DFT results

[r2SCAN + T-matrix and Boltzmann transport] 4H-silicon carbide, vacancy on Si's site, 4H, hex. Si site, net charge +2, excl. free-carrier scattering, orientation avg. (remark: this method missed its lab check on dopants that give free carriers; the defect's scattering is probably a little low; the change in the bonds probably reaches beyond the atoms calculated; rough, as it's largely extrapolated to long waves; a lower structure may have been missed; this charge state may not be the stable one; sensitive to a small gap between the defect's levels): lattice thermal conductivity at 300 K (1e21 defects/cm³) = 45.5 W/(m K)